Calculations on interstitial Pt in beta-Si3N4 (space group P63/m) (charge -1, spin 1/2, about C3h symmetry, nucleus: N with 3 Si at 1.72 to 1.76 Å, 2.93 Å from the atom with the most spin, mean of 6 alike) with r²SCAN on HSE06 geometries (remark: this charge is never the stable one) yield a quadrupole coupling eQVzz/h of ¹⁴N of -2.26 MHz and a net spin on the atom (in its Voronoi cell) of 0.035 electrons.
With r²SCAN on HSE06 geometries, we obtain for a Ga vacancy paired with a Si-for-Ga substitution in wurtzite GaN (charge -1, spin 1/2, about C1 symmetry, nucleus: N with 4 Ga at 1.94 to 1.96 Å, 2.97 Å from the atom with the most spin) a quadrupole coupling eQVzz/h of ¹⁴N of -0.06 MHz and a net spin on the atom (in its Voronoi cell) of 0.037 electrons.
With r²SCAN on HSE06 geometries, we obtain for a N vacancy in 2H-AlN (charge -2, spin 1/2, about Cs symmetry, nucleus: N with 4 Al at 1.86 to 1.95 Å, 3.51 Å from the atom with the most spin, mean of 2 alike) a quadrupole coupling eQVzz/h of ¹⁴N of -0.22 MHz and a net spin on the atom (in its Voronoi cell) of 0.059 electrons.
With r²SCAN on HSE06 geometries, we obtain for N on O's site in Si2N2O (space group Cmc21) (charge 0, spin 1/2, about Cs symmetry, nucleus: N with 2 Si at 1.70 Å, part of the defect and with the most spin) a quadrupole coupling eQVzz/h of ¹⁴N of 5.24 MHz and a net spin on the atom (in its Voronoi cell) of 0.791 electrons.